{"formula": "BaHoCuTe3", "sg": "Cmcm", "xc": "HSE06", "volume [Å³/atom]": 31.2}
{"formula": "Tc2Si", "sg": "I4/mmm", "xc": "r²SCAN", "formation energy [eV/atom]": -0.43}
{"formula": "La3TiO6", "sg": "Cmc2_1", "xc": "r²SCAN+U+rVV10", "volume [Å³/atom]": 16.0}
{"formula": "BeAlB3O7", "sg": "C222_1", "xc": "HSE06", "calculated band gap [eV]": 7.78}
{"formula": "CoGa2", "sg": "P4/mmm", "xc": "r²SCAN+rVV10", "shear modulus [GPa]": 74, "Young's modulus [GPa]": 190}
{"formula": "Sc5Zr2WN8", "sg": "C2/m", "xc": "PBEsol", "volume [Å³/atom]": 11.0}
{"formula": "CsTaN2", "sg": "I-42d", "case": "(100) surface", "xc": "r²SCAN+rVV10", "surface energy [J/m2]": 1.75}
{"formula": "Zr2TiN(103) surface", "sg": "Immm", "xc": "r²SCAN", "work function [eV]": 3.61}
{"formula": "Nb20Co3Pt6Al", "sg": "Pm", "case": "neutral Co vacancy", "xc": "r²SCAN", "change of the net moment by a vacancy [μB]": 1.05}
{"formula": "cubic Laves phase YRh2(110) surface", "xc": "r²SCAN", "surface energy [J/m2]": 1.94}
{"formula": "Ti5W4Al2B4C5(10-10) surface", "sg": "P6_3/mmc", "xc": "r²SCAN", "work function [eV]": 4.01}
{"formula": "Y4Pd3(310) surface", "sg": "I-43d", "xc": "r²SCAN", "surface energy [J/m2]": 1.10}
{"formula": "FeSi6P4", "sg": "P1", "xc": "HSE06", "calculated least direct gap [eV]": 1.40}
{"formula": "Ca3N2", "sg": "C2/m", "xc": "r²SCAN", "mean surface energy of the equilibrium shape [J/m²]": 0.77, "share of the equilibrium shape on its main form of face [%]": 33, "flatness of the equilibrium shape": 1.53, "elongation of the equilibrium shape": 1.06, "sphericity of the equilibrium shape": 0.88, "formation energy of a 5 nm particle [eV per atom]": -0.802}
{"formula": "Ti2SnO6", "sg": "P-31m", "xc": "PBEsol", "shear modulus [GPa]": 111, "Young's modulus [GPa]": 284}
{"formula": "Ba16Hf8S35", "sg": "C2", "xc": "r²SCAN+rVV10", "density [g/cm³]": 4.93, "energy above competing phases [meV/atom]": 27, "cohesive energy [eV/atom]": 5.46}